Computed values

A free-standing 2D crystal of gallium monosulfide (in-plane uniaxial ε = +6%, ⊥ shortest lattice translation) was studied in DFT (PBE), where its electron affinity equals 4.43 eV.

Within PBE+U, a sheet of Cr4S3OBr4 (remark: doubtful) is found to have an electron affinity of 5.29 eV.

Within DFT (PBEsol), a sheet of InGaS2 (-0.5% uniaxial strain along a shortest lattice vector) is found to have an electron affinity of 4.38 eV.

Within HSEsol, a free-standing 2D crystal of Hf3SnS8 is found to have an electron affinity of 6.36 eV.

Within HSE06@PBE, a free-standing 2D crystal of MoW3S2Se6 (-1% equibiaxial in-plane strain) (remark: doubtful) is found to have an electron affinity of 3.46 eV.

Within HSE03, a sheet of SnSSe is found to have an electron affinity of 5.07 eV.

Within HSEsol, a free-standing 2D crystal of SnGeSe2 (+1.2% equibiaxial in-plane strain) is found to have an electron affinity of 3.88 eV.

Within r2SCAN+D3(BJ), a free-standing 2D crystal of Ga6Te3Se2S (remark: doubtful) is found to have an electron affinity of 3.99 eV.

Within r2SCAN meta-GGA, a free-standing 2D crystal of stannous selenide (+2% equibiaxial in-plane strain) (remark: doubtful: it relaxed to a cell whose proportions differ from the given one's by over 8%) is found to have an electron affinity of 3.22 eV.

A free-standing 2D crystal of Bi4SeTe5 (+1% uniaxial strain along the shortest lattice vector) was studied in DFT (PBE) (remark: doubtful), where its electron affinity equals 4.75 eV.

Within DFT (PBE), a sheet of MoS2 (+2% uniaxial strain along a shortest lattice vector) is found to have an electron affinity of 4.39 eV.

Within vdW-DF-cx, a free-standing 2D crystal of indium(II) selenide (+0.5% equibiaxial in-plane strain) is found to have an electron affinity of 4.50 eV.

A free-standing 2D crystal of In2SeS (+1.2% uniaxial strain along the shortest lattice vector) was studied in HSE06@PBE (remark: doubtful), where its electron affinity equals 4.42 eV.

Within DFT (PBE), a free-standing 2D crystal of ZnGeI4 is found to have an electron affinity of 4.24 eV.

Within DFT (PBEsol), a sheet of Hf2TeSeS2 (+1% biaxial strain in its plane) is found to have an electron affinity of 5.02 eV.

Within r2SCAN meta-GGA, a free-standing 2D crystal of cadmium difluoride (+2% equibiaxial in-plane strain) is found to have an electron affinity of 4.42 eV.

A free-standing 2D crystal of CPH6F was studied in DFT-LDA (remark: doubtful), where its electron affinity equals 2.52 eV.

A free-standing 2D crystal of GeSSe (-0.8% equibiaxial in-plane strain) was studied in r2SCAN meta-GGA (remark: doubtful), where its electron affinity equals 5.51 eV.

Within LAK, a sheet of ZrSnS2Se2 (-2% uniaxial strain along a shortest lattice vector) (remark: doubtful) is found to have an electron affinity of 6.16 eV.

Within DFT (PBE), a free-standing 2D crystal of SnGeO4 is found to have an electron affinity of 5.41 eV.

A sheet of GeSe was studied in HSE06 hybrid DFT, where its electron affinity equals 3.14 eV.

A sheet of HfS2 (on the lattice of HfSe2) was studied in HSE06 hybrid DFT, where its electron affinity equals 4.70 eV.

Within DFT (PBE), a free-standing 2D crystal of Ge4NH4Cl (remark: doubtful) is found to have an electron affinity of 3.03 eV.

A sheet of Mo2SeS3 was studied in r2SCAN+rVV10 (remark: doubtful), where its electron affinity equals 3.85 eV.